Simulation summary

The reaction Ge-Se + H2O → Ge-OH + H-Se of one molecule with one Ge-Se bond in amorphous GeSe2 (at one 2.39 Å bond picked as typical, with the attacked Ge bonded to 4 Se, and the leaving Se to 2 Ge at an angle of 78° to the bond) was studied in r2SCAN+rVV10 (remark: a learned potential made the glass; the highest of 2 saddles), where its zero-point correction to the transition-state energy (relative to the free gas and the empty glass) equals 0.05 eV.